Calculated properties

formula	symmetry	system	method	remark	result
amorphous In-Zn oxide (In:Zn = 1:3)	-	Zn atom (bonded to 5 O; 3.33 Å from the defect) at interstitial H (charge -1; as a hydroxyl; nearest metals Zn at 2.3 Å, Zn at 2.4 Å, Zn at 2.5 Å, Zn at 2.7 Å and Zn at 2.9 Å)	r²SCAN	such values missed their lab check; a learned potential made the glass; it may ionize in a larger cell; metals trap two of the electrons, and in HSE06 such forms are almost never as stable as charge +1; includes a lasting rearrangement of the glass	electric quadrupole interaction constant C_Q(⁶⁷Zn) 26.7 MHz; asymmetry parameter η of the electric field gradient tensor 0.24
bare Cu(111)	-	reaction SiMe3(NHSiMe3) → SiMe3* + NHSiMe3* (SiMe3(NHSiMe3) = hexamethyldisilazane), 0.88 nm² cell, gas at 10 Pa	transition-state theory on rev-vdW-DF2//r2SCAN+rVV10	this method missed its lab check on sticking probabilities; crowded by its periodic images; the product can fall back, so it assumes a further step that takes 1 s; with estimated vibrations	lg(r_net / s⁻¹) per site, competing pathways excluded, T = 150 °C -14.8; lg(r_net / s⁻¹) per site, competing pathways excluded, T = 250 °C -12.7; lg(r_net / s⁻¹) per site, competing pathways excluded, T = 350 °C -12.7; lg(r_net / s⁻¹) per site, competing pathways excluded, T = 450 °C -12.9
gas-phase reaction SiBr2I2 → SiBr2 + I2	-	-	RPBE//PBE0-D3(BJ)	the same calculation in ωB97M-V missed its lab check on main-group barriers	single-step activation enthalpy at 298 K 248.1 kJ/mol
amorphous In-Ga-Zn-O (In:Ga:Zn = 2:1:3)	-	In atom (with a share of the trapped electrons; neighbours O at 2.08, 2.21, 2.26, 2.28 and 2.37 Å; nearest metal Ga at 2.80 Å; 1.86 Å from the defect) at an O vacancy (charge 0; the missing O was bonded to 1 In, 1 Ga and 2 Zn; nearest metals Ga at 1.7 Å, In at 1.9 Å, Zn at 2.0 Å, Zn at 2.6 Å and Ga at 2.8 Å)	r²SCAN	such values missed their lab check, which had only other elements; a learned potential made the glass; it may ionize in a larger cell	C_Q(¹¹⁵In) -237 MHz; asymmetry parameter η of the electric field gradient tensor 0.17
amorphous In-Ga-Zn oxide (In:Ga:Zn = 5:1:3)	-	In atom (neighbours O at 2.09, 2.13, 2.15, 2.24 and 2.25 Å; nearest metal Zn at 3.22 Å; 2.18 Å from the defect) at an O vacancy (charge +1; the missing O was bonded to 2 In and 2 Zn; nearest metals Zn at 1.7 Å, In at 2.1 Å, In at 2.2 Å, Zn at 2.9 Å and Zn at 3.4 Å)	HSE06 on r2SCAN geometries	not checked against measurements; a learned potential made the glass; the structure isn't a minimum in HSE06; it may ionize in a larger cell; this method's Ga and In couplings were 30 to 70% too small in two measured radicals; the isotropic part lacks core polarization; this form is never the stable one in HSE06	isotropic hyperfine interaction with the indium-115 nucleus 258 MHz; smallest-magnitude principal value of the ¹¹⁵In hyperfine tensor 238 MHz; ¹¹⁵In A-tensor principal value (middle by absolute value) 239 MHz; largest-magnitude principal value of the ¹¹⁵In hyperfine tensor 297 MHz
tetragonal Pt2Si	I4/mmm	Pt-rich by 0.2 at.%	PBEsol + dilute-defect thermodynamics	the same calculation in r2SCAN missed its lab check on diffusion in compounds; a lower path may exist	Q_eff for basal-plane diffusion via Si vacancies at 300 °C, E_f + Em 3.09 eV; Ea = E_f + Em for diffusion in the ab plane mediated by Pt antisite-vacancy pairs at 300 °C, effective value 3.42 eV; Ea = E_f + Em for diffusion in the ab plane mediated by Si antisite-vacancy pairs at 300 °C, effective value 7.12 eV
β-Si3N4(0001) with 6.0 NH2 and 6.0 NH per nm²	-	etch step (*N)2(*NH)SnF + HF(g) → (*N)2SnF2···*NH2 (HF adding across the Sn-N back bond (to *NH); Sn in place of the reacting Si atom), 1.50 nm² cell	HSE06-D3(BJ)//r2SCAN+rVV10	-	calculated Eg of the thin slab before reaction, surface states included 4.31 eV; energy of the highest occupied state of the initial slab, referenced to vacuum -5.14 eV; E_LUMO (slab, before reaction, vs. vacuum) -0.82 eV; calculated post-reaction thin-slab bandgap (products adsorbed, surface states included) 4.42 eV
diamond cubic Si	-	N_Si, charge 0, spin 1/2, about C3v symmetry, nucleus: N with 3 Si at 1.84 Å, part of the defect, 3.14 Å from the atom with the most spin	DD-PBE0 on HSE06 geometries	-	isotropic hyperfine parameter A_iso of ¹⁴N 36.9 MHz; ¹⁴N anisotropic hyperfine constant b (A∥ = a + 2b) 1.95 MHz; CQ(¹⁴N) -2.93 MHz; spin-up minus spin-down electron count in the atom's Voronoi cell 0.069 electrons
cubic MgO	Fm-3m	V_Mg, charge +1, spin 3/2, about C2v symmetry, nucleus: O with 5 Mg at 2.12 to 2.23 Å, 2.97 Å from the atom with the most spin	r2SCAN on HSE06 geometries	HSE06, which gave the structure, may spread the hole too far; in a test radical the isotropic part was over 25% off the all-electron value	isotropic ¹⁷O hyperfine constant A_iso -24.6 MHz; ¹⁷O anisotropic HFCC A_aniso (A∥ = A_iso + 2A_aniso) -27.5 MHz
gas-phase electron-impact dissociative ionization e + TiCl(NH2) → Ti(NH2)⁺ + Cl + 2e	-	-	ωB97M-V//ωB97X-D3(BJ)	not checked against measurements	thermochemical threshold at 0 K 11.25 eV
gaseous Ru(NH2)	-	name: amidoruthenium	ωB97X-D3(BJ)	-	zero-point energy correction 0.633 eV
gas-phase reaction AlMe2(OEt) → AlMe2(OH) + C2H4	-	-	ωB97M-V//PBE0-D3(BJ)	not checked against measurements	single-step enthalpy barrier at 298 K 267.2 kJ/mol; ΔG‡ (298 K, 1 bar), one step 266 kJ/mol; ΔG‡ (500 K, 1 bar), one step 266 kJ/mol; ΔG‡ (700 K, 1 bar), one step 265 kJ/mol
tetragonal Ga5Mg2	I4/mmm	relaxed using the r2SCAN functional	PBEsol + Boltzmann transport with a constant mean free path	not checked against measurements	transverse orbital magnetoresistance Δρ/ρ at Bλ = 100 T nm (averaged over three axes) 3.8 %; transverse orbital magnetoresistance Δρ/ρ at Bλ = 1000 T nm (averaged over three axes) 73 %; three-axis-averaged longitudinal orbital magnetoresistance at Bλ = 100 T·nm 1.6 %; three-axis-averaged longitudinal orbital magnetoresistance at Bλ = 1000 T·nm 24 %
hydrogenated amorphous silicon, with 10% H (modelled as H12Si108)	-	one H2 molecule	transition-state theory on r2SCAN on r2SCAN+rVV10 geometries	not checked against measurements; a learned potential made the glass; for the intact gas, which may also react with the glass; uncertain by an order of magnitude or more; a real film may be far more permeable; in some cells the gas only turns or shifts at the saddle, or the barrier is only a lower bound for its path	decadic logarithm of the gas permeability coefficient in mol/(m s Pa), low-concentration limit, 25 °C, median of 5 model cells -39.2; decadic logarithm of the gas permeability coefficient in mol/(m s Pa), low-concentration limit, 200 °C, median of 5 model cells -29.5; decadic logarithm of the gas permeability coefficient in mol/(m s Pa), low-concentration limit, 400 °C, median of 5 model cells -24.5
perovskite SrTiO3:Hf (1 Hf_Ti per 4 f.u.)	-	(110) epilayer with +2% biaxial strain, sp. gr. P1, pseudocubic a ≤ b	LDA	not checked against measurements; for one orientation of the dopants; omits the quantum motion that keeps real SrTiO3 non-polar; includes local shifts around the defects	mean polar displacement Δ_Ti along a 0.036 Å; mean Ti polar displacement ⟨ub⟩ 0.048 Å; avg. Ti polar shift ∥ c 0.095 Å
bixbyite O3Sc2	-	Al_Sc, ground-state structure at each charge state q	r²SCAN	one charge would lose its carrier to a band; not checked against measurements	(0/-1) thermodynamic transition level above the valence band edge 4.69 eV; d(ET − EV)/dp, 0/-1 level 18 meV/GPa; pressure coefficient of EC − ε(0/-1) -9 meV/GPa